Computed values

alpha-aluminium oxide [R3̄c, rhombohedral], v_{O}-Cl_{O} by r2SCAN -> transition level above valence band (+3/+2) 2.45 eV, transition level above valence band (+2/+1) 2.80 eV, transition level above valence band (+1/0) 5.82 eV